## low-density a-InGaZnO4 (ρ = 5.24 g/cm³), Ga atom (bonded to 4 O; to 5 O without the defect; 2.81 Å from the defect) at interstitial H (charge -1; as H on metal; nearest metals Ga at 1.5 Å, Zn at 2.7 Å, Ga at 2.8 Å, Ga at 3.0 Å and In at 3.0 Å)
r²SCAN results
remark: such values missed their lab check; a learned potential made the glass; usually not the lowest form at this charge
⁷¹Ga QCC (C_Q): 22.8 MHz
asymmetry parameter of the nuclear quadrupole interaction: 0.55

## amorphous-phase Ga2O3, Ga atom (bonded to 5 O; 3.09 Å from the defect) at interstitial H (charge -1; as H on metal; nearest metals Ga at 1.6 Å, Ga at 2.3 Å, Ga at 2.6 Å, Ga at 2.7 Å and Ga at 3.1 Å)
r²SCAN results
remark: such values missed their lab check; a learned potential made the glass; usually not the lowest form at this charge; includes a lasting rearrangement of the glass
⁷¹Ga QCC (C_Q): 14.1 MHz
asymmetry parameter of the nuclear quadrupole interaction: 0.77

## amorphous Ga-Zn oxide (Ga:Zn = 1:1), Ga atom (bonded to 4 O; 2.84 Å from the defect) at interstitial H (charge -1; as a hydroxyl; nearest metals Ga at 2.4 Å, Zn at 2.4 Å, Ga at 2.7 Å, Ga at 2.8 Å and Ga at 2.8 Å)
r²SCAN results
remark: such values missed their lab check; a learned potential made the glass; metals trap two of the electrons, and in HSE06 such forms are almost never as stable as charge +1; includes a lasting rearrangement of the glass; the sign means little, as η is near 1
⁷¹Ga QCC (C_Q): -9.8 MHz
asymmetry parameter of the nuclear quadrupole interaction: 0.93

## amorphous In-Ga-Zn oxide (In:Ga:Zn = 2:1:1), Ga atom (bonded to 4 O at 1.82 to 1.87 Å), defect-free, quenched sample 5
r²SCAN results
remark: such values missed their lab check; a learned potential made the glass
⁷¹Ga QCC (C_Q): -6.2 MHz
asymmetry parameter of the nuclear quadrupole interaction: 0.76

## amorphous gallium zinc oxide with an atomic Ga:Zn ratio of 5:1, Ga atom (bonded to 5 O; 3.96 Å from the defect) at an O vacancy holding one H (charge +1; as H on metal; the missing O was bonded to 2 Ga and 1 Zn; nearest metals Ga at 1.9 Å, Ga at 2.0 Å, Ga at 3.2 Å, Ga at 3.3 Å and Zn at 3.5 Å)
HSE06 on r2SCAN geometries results
remark: such values missed their lab check; a learned potential made the glass
⁷¹Ga QCC (C_Q): -11.0 MHz

## amorphous In-Ga oxide (In:Ga = 1:5), Ga atom (bonded to 4 O; to 5 O without the defect; 3.90 Å from the defect) at interstitial H (charge +1; as a hydroxyl; nearest metals In at 2.4 Å, Ga at 2.5 Å, In at 2.6 Å, Ga at 3.0 Å and Ga at 3.4 Å)
LAK on r2SCAN geometries results
remark: such values missed their lab check; a learned potential made the glass
⁷¹Ga QCC (C_Q): 16.2 MHz